Simulation summary

HSE12s gives CdSnHg2Se4 in Pmn21 a computed band gap of 1.37 eV.